Calculated properties

Within r2SCAN-D4//ωB97X-D3(BJ), the gas-phase dissociative electron attachment e⁻ + ZrH(vinyl)3 → ZrH(vinyl)2 + C2H3⁻ (remark: not checked against measurements) is found to have a thermochemical threshold Eth(0 K) of 2.77 eV.
the gas-phase dissociative electron attachment e⁻ + HfF4(PMe3) → HfF3(PMe3)⁻ (as loosely held pieces) + F was studied in B2GP-PLYP-D3(BJ)//ωB97X-D3(BJ) (remark: not checked against measurements), where its thermochemical threshold Eth(0 K) equals 6.48 eV.
the gas-phase ion-pair formation e⁻ + GeCl3(SMe) → GeCl3⁻ + SMe⁺ (rearranged) + e⁻ was studied in r2SCAN-D4//ωB97X-D3(BJ) (remark: not checked against measurements), where its thermochemical threshold Eth(0 K) equals 7.15 eV.
the gas-phase ion-pair formation e⁻ + TaCl3(NMe2) → TaCl3⁻ + NMe2⁺ (rearranged) + e⁻ was studied in r2SCAN-D4//ωB97X-D3(BJ) (remark: not checked against measurements; a ground state's spin is unsure), where its thermochemical threshold Eth(0 K) equals 8.38 eV.
the gas-phase dissociative electron attachment e⁻ + YH(OiPr)2 → YH(OiPr) + OiPr⁻ was studied in B2GP-PLYP-D3(BJ)//ωB97X-D3(BJ) (remark: not checked against measurements), where its thermochemical threshold Eth(0 K) equals 3.27 eV.
Within ωB97M-V//ωB97X-D3(BJ), the gas-phase dissociative electron attachment e⁻ + MgCp(SiMe3) → Mg(SiMe3) + Cp⁻ (remark: not checked against measurements) is found to have a thermochemical threshold Eth(0 K) of 1.89 eV.
Within ωB97M-V//ωB97X-D3(BJ), the gas-phase dissociative electron attachment e⁻ + W(CO)5(PMe3) → W(CO)5⁻ + PMe3 (remark: not checked against measurements) is found to have a thermochemical threshold Eth(0 K) of 0.19 eV.
the gas-phase dissociative electron attachment e⁻ + TiCl3(dmp) → TiCl3⁻ + dmp (dmp: 3-dimethylaminopropyl) was studied in r2SCAN-D4//ωB97X-D3(BJ) (remark: not checked against measurements), where its thermochemical threshold Eth(0 K) equals 0.93 eV.
the reaction Cr(C₆H₆)(CO)₃(g) + e⁻ → Cr(C₆H₆)(CO)₂(g) + CO⁺(g) + 2e⁻ was studied in r2SCAN-D4//ωB97X-D3(BJ) (remark: not checked against measurements; the double hybrid and the other functionals disagree; a ground state's spin is unsure), where its thermochemical threshold Eth(0 K) equals 16.11 eV.
the gas-phase dissociative ionization e⁻ + P(NH2)(NHtBu)2 → P(NHtBu)2 + NH2⁺ + 2 e⁻ was studied in B2GP-PLYP-D3(BJ)//ωB97X-D3(BJ) (remark: not checked against measurements), where its thermochemical threshold Eth(0 K) equals 14.43 eV.
Within B2GP-PLYP-D3(BJ)//ωB97X-D3(BJ), the gas-phase dissociative ionization e⁻ + LaH(iPr)2 → La(iPr)2 + H⁺ + 2 e⁻ (remark: not checked against measurements) is found to have a thermochemical threshold Eth(0 K) of 16.46 eV.
the gas-phase ion-pair formation e⁻ + AlCl2(hmds) → AlCl(hmds)⁺ (rearranged) + Cl⁻ + e⁻ (hmds: bis(trimethylsilyl)amido) was studied in B2GP-PLYP-D3(BJ)//ωB97X-D3(BJ) (remark: not checked against measurements), where its thermochemical threshold Eth(0 K) equals 7.53 eV.
the gas-phase dissociative ionization e⁻ + Ti(SiH3)(NMe2)3 → Ti(NMe2)3⁺ + SiH3 + 2 e⁻ was studied in r2SCAN-D4//ωB97X-D3(BJ) (remark: not checked against measurements), where its thermochemical threshold Eth(0 K) equals 7.86 eV.
Within r2SCAN-D4//ωB97X-D3(BJ), dissociative electron attachment to gas-phase MgH(NiPr₂) yielding H⁻ and Mg(NiPr₂) (remark: not checked against measurements) is found to have a thermochemical threshold Eth(0 K) of 2.20 eV.
the gas-phase dissociative electron attachment e⁻ + Ru(NMe2)2 → Ru(NMe2) + NMe2⁻ was studied in CCSD(T)//ωB97X-D3(BJ) (remark: not checked against measurements), where its thermochemical threshold Eth(0 K) equals 2.59 eV.
the gas-phase dissociative electron attachment e⁻ + BMe2Ph → BMe2⁻ + Ph was studied in CCSD(T)//ωB97X-D3(BJ) (remark: not checked against measurements), where its thermochemical threshold Eth(0 K) equals 4.84 eV.
Within PBE0-D3(BJ)//ωB97X-D3(BJ), the gas-phase dissociative electron attachment e⁻ + CoCp(CO)(NCMe) → CoCp(NCMe)⁻ + CO (NCMe: acetonitrile) (remark: not checked against measurements; a ground state's spin is unsure) is found to have a thermochemical threshold Eth(0 K) of 0.17 eV.
Within CCSD(T)//ωB97X-D3(BJ), the gas-phase dissociative ionization e⁻ + Y(OH)(OEt)2 → Y(OH)(OEt)⁺ + OEt + 2 e⁻ (remark: not checked against measurements; a structure keeps a stray imaginary mode) is found to have a thermochemical threshold Eth(0 K) of 10.39 eV.
Within PBE0-D3(BJ)//ωB97X-D3(BJ), the gas-phase dissociative electron attachment e⁻ + MgCp(SiH3) → MgCp + SiH3⁻ (remark: not checked against measurements) is found to have a thermochemical threshold Eth(0 K) of 1.23 eV.
the gas-phase ion-pair formation e⁻ + SiMe2(NMe2) → SiMe2⁻ + NMe2⁺ (rearranged) + e⁻ was studied in PBE0-D3(BJ)//ωB97X-D3(BJ) (remark: not checked against measurements), where its thermochemical threshold Eth(0 K) equals 8.30 eV.
Within B2GP-PLYP-D3(BJ)//ωB97X-D3(BJ), the gas-phase ion-pair formation e⁻ + GaCl2(NMe2) → GaCl2⁻ + NMe2⁺ (rearranged) + e⁻ (remark: not checked against measurements) is found to have a thermochemical threshold Eth(0 K) of 5.95 eV.
Within B2GP-PLYP-D3(BJ)//ωB97X-D3(BJ), the gas-phase dissociative electron attachment e⁻ + Nb(iPr)Cl₄ → NbCl₄ + iPr⁻ (remark: not checked against measurements) is found to have a thermochemical threshold Eth(0 K) of 1.92 eV.
Within CCSD(T)//ωB97X-D3(BJ), the gas-phase dissociative ionization e⁻ + AlH2(SMe) → AlH2 + SMe⁺ (rearranged) + 2 e⁻ (remark: not checked against measurements) is found to have a thermochemical threshold Eth(0 K) of 11.78 eV.
Within r2SCAN-D4//ωB97X-D3(BJ), the gas-phase dissociative ionization e⁻ + Cr(C2Me2)(CO)4 → Cr(C2Me2)(CO)3⁺ + CO + 2 e⁻ (C2Me2: 2-butyne) (remark: not checked against measurements; a ground state's spin is unsure) is found to have a thermochemical threshold Eth(0 K) of 9.43 eV.
the gas-phase ion-pair formation e⁻ + MnCp(C2H4)(CO)2 → MnCp(CO)2⁻ + C2H4⁺ + e⁻ was studied in PBE0-D3(BJ)//ωB97X-D3(BJ) (remark: not checked against measurements; the double hybrid and the other functionals disagree), where its thermochemical threshold Eth(0 K) equals 10.06 eV.
Within B2GP-PLYP-D3(BJ)//ωB97X-D3(BJ), the gas-phase ion-pair formation e⁻ + MoCl5(hmds) → MoCl5⁻ + hmds⁺ (rearranged) + e⁻ (hmds: bis(trimethylsilyl)amido) (remark: not checked against measurements) is found to have a thermochemical threshold Eth(0 K) of 3.71 eV.
Within PBE0-D3(BJ)//ωB97X-D3(BJ), the gas-phase dissociative electron attachment e⁻ + As(NEt2)2(OH) → As(NEt2)2 + OH⁻ (remark: not checked against measurements) is found to have a thermochemical threshold Eth(0 K) of 1.90 eV.
Within B2GP-PLYP-D3(BJ)//ωB97X-D3(BJ), the gas-phase channel e⁻ + W(CO)₅·C5H5N → W(CO)₅⁺ + C5H5N + 2 e⁻ (py: pyridine) (remark: not checked against measurements) is found to have a thermochemical threshold Eth(0 K) of 10.24 eV.
the gas-phase ion-pair formation e⁻ + MnCp(CO)2(OH2) → MnCp(CO)(OH2)⁻ (as loosely held pieces) + CO⁺ + e⁻ was studied in PBE0-D3(BJ)//ωB97X-D3(BJ) (remark: not checked against measurements; the double hybrid and the other functionals disagree), where its thermochemical threshold Eth(0 K) equals 14.37 eV.
the gas-phase dissociative electron attachment e⁻ + MoCl4(OH) → MoCl4 + OH⁻ was studied in CCSD(T)//ωB97X-D3(BJ) (remark: not checked against measurements; some of this molecule's thresholds have a large triples correction), where its thermochemical threshold Eth(0 K) equals 0.79 eV.
the gas-phase dissociative electron attachment e⁻ + Ga(NHMe)3 → Ga(NHMe)2 + NHMe⁻ was studied in CCSD(T)//ωB97X-D3(BJ) (remark: not checked against measurements), where its thermochemical threshold Eth(0 K) equals 3.16 eV.
Within B2GP-PLYP-D3(BJ)//ωB97X-D3(BJ), the gas-phase dissociative ionization e⁻ + B(NH2)(NHtBu)2 → B(NH2)(NHtBu)⁺ + NHtBu + 2 e⁻ (remark: not checked against measurements) is found to have a thermochemical threshold Eth(0 K) of 10.12 eV.